Simulation summary

At the r2SCAN level, the (201) surface of CrCoB [Pnma] shows a surface energy γ of 2.92 J m⁻².

At the r²SCAN+D4 level, the (001) surface of LiBiO2(OH)2 [P21/c] shows a surface energy γ of 0.83 J m⁻².

At the r2SCAN level, the InGaF4(0 1 0) surface [Pnma, #62] (remark: may be polar) shows a surface energy γ of 0.71 J m⁻².

At the r2SCAN level, the Y3Cu2Al9(0 1 0) surface [Immm, #71] shows a surface energy γ of 1.42 J m⁻².

According to r²SCAN+rVV10, the LuCoScSbI2(11-20) surface [R3m, #160] (no spin) has a surface energy γ of 0.90 J m⁻².

According to r2SCAN, the Sc6Ta3C8(2-1-11) surface [P-31m, #162] has a surface energy γ of 1.56 J m⁻².

According to r²SCAN+rVV10, the Lu5Ag2Sb(1 0 2) surface [I4/mcm, #140] has a surface energy γ of 1.35 J m⁻².

At the r2SCAN level, the Ag35Se(20-21) surface [P-6m2, #187] shows a surface energy γ of 0.91 J m⁻².

According to r2SCAN, the Sc7VO12(1 1 -1) surface [C2/c, #15] has a surface energy γ of 1.13 J m⁻².

At the r2SCAN level, the RhIrP(2 0 1) surface [P42/mmc, #131] shows a surface energy γ of 2.00 J m⁻².

At the r2SCAN level, the alpha-MoB(1 1 2) surface shows a surface energy γ of 2.72 J m⁻².

According to r2SCAN, the (111) surface of Ni3Nb7O20 [Cmmm] (remark: perhaps lowered by a distortion) has a surface energy γ of 1.06 J m⁻².